Computed values

compound  space group  case  method  remark  result
O-doped wurtzite Al0.75Sc0.25N with O on 6.25% of anion sites and charge-compensating vacancies on 2.08% of cation sites  -  relaxed lattice parameters and positions (zero stress), one Al35Sc12N45O3 SQS, no configurational averaging  DFT (r2SCAN)  the same calculation in r2SCAN+rVV10 missed its lab check  electromechanical coupling kt² 13.1 %
clean Cu(111) surface  -  reaction [C6H4S]H* + RuO4 → [C6H4S]ORuO2(OH)* at a full inhibitor layer of benzenethiol (bound by PhSH → C6H5S* + ½ H2; 5.4 per nm²), 1.48 nm² supercell  r²SCAN+rVV10  -  Bader charge of the reacting C atom at the transition state 0.06 e; Bader charge of the reacting H atom at the transition state 0.24 e
beta-Si3N4  P63/m  C on Si's site next to interstitial H, net spin 1 μB at charge -2 and 0 μB at charge -3, in a metastable form at charge -3  hybrid DFT (HSE06)  it has rearranged away from the named sites; one charge is never the lowest (negative U); such values missed their lab check  emission width at 0 K (hole capture at charge -3) 0.74 eV
gas-phase reaction Sc(vinyl)3 → ScH(vinyl)2 + C2H2  -  -  r²SCAN-D4//PBE0-D3(BJ)  not checked against measurements; the saddle lies below the separated products  activation enthalpy at 298 K (one step) 151.3 kJ/mol
β-gallium oxide  -  C at the O position, at the 4i position with 3 Ga nearest neighbours at 1.87 Å on average  r²SCAN with HSE06 band edges  the host's gap may be too narrow  transition level above valence band (0/-1) 3.44 eV; transition level below conduction band (0/-1) 0.76 eV
amorphous ternary oxide containing indium and gallium in a mole ratio of 1 to 5  -  O atom (bonded to 3 Ga; 3.46 Å from the defect) at an O vacancy (charge +2; the missing O was bonded to 3 Ga; nearest metals Ga at 2.0 Å, Ga at 2.2 Å, Ga at 2.3 Å, Ga at 3.2 Å and Ga at 3.9 Å)  DFT (r2SCAN)  not checked against measurements; a learned potential made the glass; without the cell's charged background, about 0.2 eV higher per unit of positive charge; with the core hole its sign may differ  initial-state O 1s binding-energy shift (relative to its element's mean in the defect-free film) -0.26 eV; initial-state O 1s binding-energy shift (relative to the same atom without the defect) 0.10 eV
CHCHCHCH adsorbed on Al-terminated θ-CuAl2(001)  -  -  RPBE//rev-vdW-DF2  the same calculation in rev-vdW-DF2 missed its lab check  formation energy (against CH4(g) and H2(g)) 5.34 eV
ruthenium aluminide  Pm-3m  under [111] uniaxial tensile stress  DFT-PBEsol  past the first instability in r2SCAN  true tensile stress (at 30% tensile strain) 23.7 GPa
Hf(HCl)NCl2* dissociation into HfNCl2* and HCl* on the Hf/N-terminated HfN(100) surface  -  -  optB88-vdW//rev-vdW-DF2  the same calculation in rev-vdW-DF2 missed its lab check; freeing the products takes more than this barrier; a reactant or product has no intact minimum  activation barrier from the adsorbed reactant 0.05 eV
H_fcc/Ru(0001) at θ_H = 1  -  N atom (in C11H24HfN3, which has no bond to the surface; bonded to H, 2 C and Hf) of reacted HfCp(NMe2)3 (turned into C11H24HfN3 (with H from the slab, with no bond to the surface)), 0.99 nm⁻² coverage  r²SCAN+rVV10  other products may be lower  bond length N-H 1.04 Å; bond length N-C 1.49 Å; bond length N-Hf 2.31 Å; height above the adsorbate-free surface's top heavy atom 3.4 Å
N on O's site in amorphous Ga-Zn oxide (Ga:Zn = 5:1)  -  at an O site originally bonded to Ga at 1.81 Å, Ga at 1.87 Å, Ga at 1.96 Å  hybrid DFT (HSE06)  a learned potential made the glass; not checked against measurements, and a related check on crystals missed; one site in one model  reaction energy of filling the O vacancy (negative if favourable) (from ½N2, charge 0 when empty and -1 when filled, Fermi level at the conduction band minimum) -0.30 eV; reaction energy of filling the O vacancy (negative if favourable) (from ½N2, charge +2 when empty and -1 when filled, Fermi level at the conduction band minimum) -2.00 eV
hydrogenated silicon nitride glass (SiN:H, H atomic fraction 20%) represented by Si44N62H26  -  one He atom, bottleneck of one cell, ring atoms: 6 Si and 6 N, center to nearest atom of unperturbed glass: 1.65 Å, shortest contact: 1.76 Å for He–H  r²SCAN+rVV10  not checked against measurements; the glass is a bond-switching model  barrier to permeation (highest point of the easiest path through the glass, relative to the free gas) 1.03 eV; barrier to diffusion (highest point of the easiest path through the glass, relative to the lowest site) 0.98 eV; zero-point correction to the barrier to permeation 0.07 eV
dissociation of HCO3⁻ into H⁺ and CO3²⁻ in water  -  ligand, in any protonation state: carbonate  ωB97M-V/SMD//B3LYP-D4 with 12 explicit outer waters  the method's mean absolute error on like measurements is 1.1 log units  pKa at 25 °C 10.6; standard Gibbs energy of reaction at 25 °C 60.6 kJ/mol
oxygen vacancy (V_O) in the vicinity of the Si4O5N2/Si(001) interface  -  a-Si4O5N2, 4.8 Å from interface 2, 2-Si-bonded site, E_F at Si VBM, chemical potential from the O2 molecule  hybrid DFT (HSE06)  one site in one model; not checked against measurements  formation energy (charge 0) 5.57 eV
gaseous OsO2  -  name: osmium dioxide  ωB97M-V//ωB97X-D3(BJ)  spin-contaminated  change in the cation's energy on relaxing from the neutral's geometry -0.29 eV
gaseous GaHEt  -  name: ethylhydridogallium  CCSD(T)//ωB97X-D3(BJ)  not checked against measurements  vertical ionization energy 7.27 eV; adiabatic ionization energy 6.35 eV; vertical electron affinity 0.71 eV; adiabatic electron affinity 1.12 eV; anion vertical detachment energy 1.43 eV